Simulation summary

We ran SevenNet-l3i5 (machine-learned potential) on La2Y2In2O in I4/mmm and found that its enthalpy of formation is -1.20 eV atom⁻¹.
When LiP3O8 in C2/m is calculated with mBEEF, the enthalpy of formation is -2.32 eV atom⁻¹.
We ran DFT (PBEsol) on HfWSeTe3 in Pm (remark: doubtful: it includes the strain energy of another functional's geometry) and found that its enthalpy of formation is -0.39 eV atom⁻¹.
We ran OFR2 on NbPd2Au in R-3m and found that its enthalpy of formation is -0.19 eV atom⁻¹.
We ran DFT (LDA) on HfZr2Se3Te2S in Cm (remark: doubtful: it includes the strain energy of another functional's geometry) and found that its enthalpy of formation is -1.22 eV atom⁻¹.
When HfNb2Si2C5 in R3m is calculated with DFT (r2SCAN), the enthalpy of formation is -0.07 eV atom⁻¹.
When Hf4SnBN4 in I4/m is calculated with DFT (PBEsol), the enthalpy of formation is -1.22 eV atom⁻¹.
When TaRu2P2 in P-3m1 is calculated with DFT (r2SCAN), the enthalpy of formation is -0.63 eV atom⁻¹.
We ran PET-OMat-S (machine-learned potential) on Co3Cu in P6_3/mmc and found that its enthalpy of formation is 0.09 eV atom⁻¹.
When TiCo2NiSi4 in Pm is calculated with DFT (r2SCAN), the enthalpy of formation is -0.31 eV atom⁻¹.
When Ba4Al6O12S in I-43m is calculated with hybrid DFT (HSE06), the enthalpy of formation is -3.15 eV atom⁻¹.
We ran MACE-MPA-0 (machine-learned potential) on MnRuI6 in C2/m (remark: doubtful: it includes the strain energy of another functional's geometry) and found that its enthalpy of formation is -0.32 eV atom⁻¹.